Simulation summary

transition-state theory on r2SCAN+rVV10 predicts that the reaction [C2H3O2]* + Ru(dmpd)2 → dmpd* + [C2H3O2]Ru(dmpd) (Ru(dmpd)2 = bis(2,4-dimethylpentadienyl)ruthenium) at a full inhibitor layer of acetic acid (bound by AcOH + OH* → C2H3O2* + H2O; 3.4 per nm²), less one molecule per cell, on OH-terminated amorphous SiO2 (4.1 OH nm⁻²) (1.45 nm² cell, gas at 10 Pa) (remark: not checked against measurements; a higher saddle may lie on the way; a lower path may exist; from a constrained structure, not a true saddle; one patch of a glass that a learned potential made; the slab has a lower form; with estimated vibrations) has a lg(A/s⁻¹) for the forward reaction of the adsorbed reactant, T = 250 °C of 13.5 and a log k (base 10, k in s⁻¹) for the surface reaction from the adsorbed state at 250 °C of -25.7.
transition-state theory on r2SCAN+rVV10 predicts that the reaction Ru(cymene)(chd) → Ru(cymene)* + chd* (Ru(cymene)(chd) = (1,3-cyclohexadiene)(p-cymene)ruthenium) at a full inhibitor layer of butanethiol (bound by BuSH → C4H9S* + ½ H2; 5.7 per nm²), less one molecule per cell, on clean (0001) surface of ruthenium (1.57 nm² cell, gas at 10 Pa) (remark: not checked against measurements; from a constrained structure, not a true saddle; with estimated vibrations) has a lg(A/s⁻¹) for the forward reaction of the adsorbed reactant, T = 250 °C of 12.3 and a log k (base 10, k in s⁻¹) for the surface reaction from the adsorbed state at 250 °C of -43.6.
transition-state theory on r2SCAN+rVV10 gives the reaction Mo(PhEt)2 → Mo(PhEt)* + PhEt* (Mo(PhEt)2 = bis(ethylbenzene)molybdenum) at a full inhibitor layer of butylphosphonic acid (bound by BuPO3H2 → PC4H10O3* + ½ H2; 5.9 per nm²) on bare Mo(110) (1.54 nm² cell, gas at 10 Pa) (remark: not checked against measurements; a structure isn't fully relaxed; a surface atom is drawn up, over an unknown barrier; from a constrained structure, not a true saddle; its electronic state is in doubt; with estimated vibrations) a lg(A/s⁻¹) for the forward reaction of the adsorbed reactant, T = 250 °C of 13.7 and a log k (base 10, k in s⁻¹) for the surface reaction from the adsorbed state at 250 °C of -71.3.
transition-state theory on r2SCAN+rVV10 predicts that the reaction [C2H5O]* + Mo(PhEt)2 → [C2H5O]Mo(PhEt)* + PhEt (Mo(PhEt)2 = bis(ethylbenzene)molybdenum) at a full inhibitor layer of ethanol (bound by EtOH → C2H5O* + ½ H2; 6.7 per nm²), less one molecule per cell, on bare W(110) (1.48 nm² cell, gas at 10 Pa) (remark: not checked against measurements; from a constrained structure, not a true saddle; the reference layer relaxed to a lower form; with estimated vibrations) has a lg(A/s⁻¹) for the forward reaction of the adsorbed reactant, T = 250 °C of 11.6 and a log k (base 10, k in s⁻¹) for the surface reaction from the adsorbed state at 250 °C of -14.1.